Simulation summary

At the PBEsol on r2SCAN geometries level, a cadmium-on-titanium substitution (Cd_Ti) in TiB₂ (P6/mmm) (rich limits set by the pure elements or spontaneous vacancies, ignoring other compounds) (remark: not checked against measurements; may not be converged with the cell's size) shows a solution energy (Ti-rich, Cd from bulk Cd) of 6.89 eV and a solution energy (B-rich, Cd from bulk Cd) of 3.50 eV.
At the RPBE on r2SCAN geometries level, a scandium-on-aluminum substitution (Sc_Al) in NbAl₃ (I4/mmm) (the lowest of the inequivalent sites, rich limits set by the pure elements or spontaneous vacancies, ignoring other compounds) (remark: not checked against measurements) shows a solution energy (Nb-rich, Sc from bulk Sc) of 0.05 eV and a solution energy (Al-rich, Sc from bulk Sc) of 0.61 eV.